Computed values

Task: estimate the HSE06 result for the lanthanum yttrium aluminum oxide LaYAl$_{2}$O$_{6}$ (space group P4/mmm) (SL with (m, n) = (1, 1)).
Answer: electron effective mass 0.46 mₑ

Q: What does HSE06 give for rutile NbO$_{2}$ (remark: doubtful: it includes the strain energy of another functional's geometry)?
A: The formation enthalpy is -2.64 eV per atom.
Experimentally, it has a formation enthalpy of -797 kJ/mol (rutile type).